DFT results

- thermessaite (K2Al(SO4)F3): r²SCAN mean K on-site force constant 39 N/m, mean Al on-site force constant 375 N/m, mean S on-site force constant 1277 N/m, mean O on-site force constant 380 N/m, mean F on-site force constant 142 N/m
- BaSc2F8 (C2/m): r²SCAN rms displacement of F along the a axis at 298 K 0.100 angstrom, b-axis RMS displacement of F at 298 K 0.093 angstrom, rms displacement of F along c at 298 K 0.097 angstrom
- orthorhombic PbMnO(BO3) (Pnma): r2SCAN+U (remark: without LO-TO splitting) highest-frequency Γ mode without LO–TO splitting 1326 cm⁻¹
- triclinic Hf3ZrO8 (P1): r²SCAN high-frequency relative permittivity 4.79, ionic permittivity 17.8, refractive index (RI) 2.19, birefringence Δn 0.056, reflectance in the transparent region below the gap 0.139, optical polarizability 17.9 Å³ per formula unit
- rhombohedral CsGeBr3 (R3m): r2SCAN+rVV10 and r2SCAN maximum thickness-shear electromechanical coupling coefficient k² 7.5 %, maximum e_31,f of a clamped film 0.09 C/m2, maximum energy harvesting figure of merit 0.07 GPa
- cubic TmBi (Fm-3m): r²SCAN phonon energy at 50% accumulation of the 77 K electrical resistivity 14 meV
- rhombohedral Bi3O3S (R-3), electron carriers: HSE06 with spin–orbit coupling largest ratio of power factor to scattering time at 300 K 2.1 ×10¹⁰ W/(m K² s), largest ratio of power factor to scattering time at 600 K 1.8 ×10¹⁰ W/(m K² s), largest ratio of power factor to scattering time at 900 K 0.32 ×10¹⁰ W/(m K² s)
- monoclinic FeC2O4·2H2O (C2/c): r2SCAN+U+rVV10 and HSE06 vibrational frequency with the highest IR intensity 3414 cm⁻¹, absolute infrared intensity of the most intense band 3775 km/mol, ΣI_IR 11525 km/mol, highest LO frequency of the IR-active modes 3522 cm⁻¹